Calculated properties

Crystal	Symmetry	System	Method	Remark	Result
K2Ag2GeSe4	Fddd	-	r²SCAN+rVV10	-	atomic volume 27 Å^3/atom
BaAlBO4	C2	-	r²SCAN	-	shear modulus of elasticity 20 GPa; E-modulus 53 GPa
ordered Hf0.5Ti0.5O2	P2_12_12	-	r²SCAN+rVV10	-	shear modulus of elasticity 90 GPa; E-modulus 239 GPa
Rb2CdSnTe4	I-42m	-	HSE06	-	calculated direct gap Eg^dir 1.83 eV; bandgap calculated with spin–orbit coupling (SOC) 1.27 eV
Fe2Co	I4/mmm	(105) surface	r²SCAN	-	work function Φ 4.4 eV
Bi25O38	P1	-	r²SCAN+rVV10	-	shear modulus of elasticity 31 GPa; E-modulus 77 GPa
rock-salt CaPo	-	-	HSE06	-	calculated energy gap 2.1 eV
GaSbTe2	R3m	-	r²SCAN+rVV10	-	elongation of the equilibrium crystal shape 1
(151) HfGaGe surface	Cmcm	-	r²SCAN+rVV10	-	surface energy per unit area 1.6 J m-2
Zn2SiO4-IV	-	-	the study of doping limits (r²SCAN, against HSE06's band edges)	-	upper limit of the Fermi level under n-type doping, measured down from the CBM -0.31 eV; Fermi-level limit for hole doping, measured upward from the top of the valence band 1.19 eV
ordered Mg0.5Cd0.5S	P-4m2	-	HSE06	-	calculated direct gap Eg^dir 3.15 eV; bandgap calculated with spin–orbit coupling (SOC) 3.12 eV; theoretical density 3.47 g/cm³; decomposition energy ΔEd (compound minus competing phases) 13 meV per atom
Pd2Cu3	P4/mmm	(111) surface	r²SCAN	-	work function Φ 4.8 eV
Ca4NF5	Immm	-	HSE06	-	calculated direct gap Eg^dir 3.58 eV; theoretical density 2.96 g/cm³; decomposition energy ΔEd (compound minus competing phases) 32 meV per atom
(001) HfTe3 surface	P2_1/m	-	r²SCAN+rVV10	-	work function Φ 5.0 eV
NaGdI4	P2/c	-	HSE06	-	calculated direct gap Eg^dir 3.96 eV
Cs2Mg3SnP4	Cm	interstitial H	a hydrogen-like model (on r²SCAN's band mass)	a hydrogen-like estimate	EC − ED 0.03 eV; depth of the deepest CTL from the closest band edge 0.03 eV